monoclinic barium titanium oxide (BaTiO3) in #12, neutral O vacancy defect (site 2 of 3), 30-atom supercell
functional: PBEsol+DMFT
largest paramagnetic-state d-shell local moment at long times: 0.737 Bohr magnetons
largest instantaneous d-shell magnetic moment: 1.260 Bohr magnetons

hexagonal lanthanum nickel indium sulfide (La3NiInS7) in #173
functional: PBEsol+DMFT
remark: not the ground state
largest paramagnetic-state d-shell local moment at long times: 1.788 Bohr magnetons
largest instantaneous d-shell magnetic moment: 1.859 Bohr magnetons

HfMoO4 in I41/amd, Bi substituting for Mo, 1 in 4
functional: PBEsol+DMFT
largest paramagnetic-state d-shell local moment at long times: 1.846 Bohr magnetons
largest instantaneous d-shell magnetic moment: 2.206 Bohr magnetons

L10 CoPt, Na replacing Co, 1 out of 16
functional: PBEsol+DMFT
largest paramagnetic-state d-shell local moment at long times: 1.437 Bohr magnetons
largest instantaneous d-shell magnetic moment: 1.845 Bohr magnetons

trigonal CoAuCuSn3 intermetallic in #164
functional: PBEsol+DMFT
largest paramagnetic-state d-shell local moment at long times: 0.180 Bohr magnetons
largest instantaneous d-shell magnetic moment: 1.371 Bohr magnetons
quasiparticle mass enhancement: 1.231

tetragonal magnesium rhodium cobalt carbide (MgRhCo2C) in #123, neutral Rh vacancy defect, 30-atom supercell
functional: PBEsol+DMFT
largest paramagnetic-state d-shell local moment at long times: 0.536 Bohr magnetons
largest instantaneous d-shell magnetic moment: 1.485 Bohr magnetons

Mn2CoSb in F-43m, neutral Co-on-Mn antisite (next to 4 Mn and 4 Sb), 32-atom cell
functional: PBEsol+DMFT
largest paramagnetic-state d-shell local moment at long times: 3.365 Bohr magnetons
largest instantaneous d-shell magnetic moment: 3.543 Bohr magnetons

rhombohedral CoCu intermetallic in #160
functional: PBEsol+DMFT
largest paramagnetic-state d-shell local moment at long times: 0.894 Bohr magnetons
largest instantaneous d-shell magnetic moment: 1.619 Bohr magnetons

orthorhombic tantalum vanadium oxide (TaVO5) in #62, C replacing O (site 3 of 4), 1 out of 20
functional: PBEsol+DMFT
largest paramagnetic-state d-shell local moment at long times: 0.288 Bohr magnetons
largest instantaneous d-shell magnetic moment: 1.536 Bohr magnetons

tetragonal iron gallium selenide (FeGa2Se4) in #121
functional: PBEsol+DMFT
largest paramagnetic-state d-shell local moment at long times: 3.272 Bohr magnetons
largest instantaneous d-shell magnetic moment: 3.351 Bohr magnetons

monoclinic magnesium cadmium zinc oxide (MgCd3Zn2O6) in #8, Mn replacing Zn (site 1 of 2), 1 out of 4
functional: PBEsol+DMFT
largest paramagnetic-state d-shell local moment at long times: 4.803 Bohr magnetons
largest instantaneous d-shell magnetic moment: 4.822 Bohr magnetons

cubic palladium thallium chloride (PdTl2Cl6) in #225
functional: PBEsol+DMFT
largest paramagnetic-state d-shell local moment at long times: 0.000 Bohr magnetons
largest instantaneous d-shell magnetic moment: 1.067 Bohr magnetons

Sc2Rh4ZnCd in P4/mmm
functional: PBEsol+DMFT
largest paramagnetic-state d-shell local moment at long times: 0.037 Bohr magnetons
largest instantaneous d-shell magnetic moment: 1.114 Bohr magnetons
quasiparticle mass enhancement: 1.093

triclinic scandium copper oxide (Sc5Cu5O13) in #1, Y replacing Sc (site 3 of 5), with 20% yttrium
functional: PBEsol+DMFT
largest paramagnetic-state d-shell local moment at long times: 0.763 Bohr magnetons
largest instantaneous d-shell magnetic moment: 0.943 Bohr magnetons

tetragonal strontium rhodium platinum nitride (Sr2RhPtN) in #123, C replacing N, 1 out of 6
functional: PBEsol+DMFT
largest paramagnetic-state d-shell local moment at long times: 0.086 Bohr magnetons
largest instantaneous d-shell magnetic moment: 1.209 Bohr magnetons

tetragonal iron boride (Fe2B) in #140, Li replacing Fe, 1 out of 16
functional: PBEsol+DMFT
largest paramagnetic-state d-shell local moment at long times: 0.946 Bohr magnetons
largest instantaneous d-shell magnetic moment: 1.947 Bohr magnetons

tetragonal Ni6 S2 Si1 in #107
functional: PBEsol+DMFT
largest paramagnetic-state d-shell local moment at long times: 0.271 Bohr magnetons
largest instantaneous d-shell magnetic moment: 1.039 Bohr magnetons
quasiparticle mass enhancement: 1.544

tetragonal Rh3Pt intermetallic in #139, neutral Rh vacancy defect (site 1 of 2), 32-atom supercell
functional: PBEsol+DMFT
largest paramagnetic-state d-shell local moment at long times: 0.314 Bohr magnetons
largest instantaneous d-shell magnetic moment: 1.333 Bohr magnetons

tetragonal MnFePt4Ga2 intermetallic in #123, Al replacing Fe, 1 out of 4
functional: PBEsol+DMFT
largest paramagnetic-state d-shell local moment at long times: 3.864 Bohr magnetons
largest instantaneous d-shell magnetic moment: 3.970 Bohr magnetons

Rh2AgSn4 in R-3m
functional: PBEsol+DMFT
largest paramagnetic-state d-shell local moment at long times: 0.012 Bohr magnetons
largest instantaneous d-shell magnetic moment: 1.109 Bohr magnetons
quasiparticle mass enhancement: 1.034

tetragonal lutetium manganese selenide (Lu2MnSe4) in #141, Zr replacing Lu, 1 out of 8
functional: PBEsol+DMFT
largest paramagnetic-state d-shell local moment at long times: 4.781 Bohr magnetons
largest instantaneous d-shell magnetic moment: 4.804 Bohr magnetons

rhombohedral LaNiO3(11-20) slab, film 5.4 angstroms in thickness
functional: PBEsol+DMFT
remark: doubtful: the cells may differ in a second way, such as a distortion that only some of them made, so their differences needn't come from the stated change
largest paramagnetic-state d-shell local moment at long times: 0.983 Bohr magnetons

tetragonal rubidium manganese fluoride (Rb2MnF5) in #123
functional: PBEsol+DMFT
remark: not the ground state
largest paramagnetic-state d-shell local moment at long times: 3.915 Bohr magnetons
largest instantaneous d-shell magnetic moment: 3.966 Bohr magnetons

tetragonal TiCoNiCu intermetallic in #99, (110) surface, film 6.3 angstroms in thickness
functional: PBEsol+DMFT
largest paramagnetic-state d-shell local moment at long times: 0.419 Bohr magnetons
largest instantaneous d-shell magnetic moment: 1.629 Bohr magnetons
quasiparticle mass enhancement: 1.500